We ran DFT-r2SCAN on LiCaBiF6 (space group P-31c) and found that its hole effective mass m_h* in the (001) plane is 2.8 m0 and its c-axis hole effective mass is 1.6 m0.